Simulation summary

wurtzite gallium nitride (P63mc), B_{Ga}-Be_{i} complex, charge +1, spin 1/2, about Cs symmetry, nucleus: Ga with 4 N at 1.93 to 2.04 Å, 3.25 Å from the atom with the most spin, mean of 2 alike by PBEsol on HSE06 geometries (remark: this charge is never the stable one) -> nuclear quadrupole coupling constant (NQCC) of gallium-69 18.4 MHz, site spin magnetisation (Voronoi-cell integration) 0.008 electrons
beta-gallium oxide (C2/m), C_{O}-Sn_{Ga} complex, charge 0, spin 1/2, on the Ga site with 6 O at a mean 2.00 Å and the O site with 3 Ga at a mean 1.87 Å, about Cs symmetry, nucleus: Ga with 3 O at 1.86 to 1.89 Å and 1 C at 1.87 Å, 1.87 Å from the atom with the most spin, mean of 2 alike by DD-PBE0 on HSE06 geometries (remark: this charge is never the stable one) -> nuclear quadrupole coupling constant (NQCC) of gallium-69 -39.4 MHz, site spin magnetisation (Voronoi-cell integration) 0.011 electrons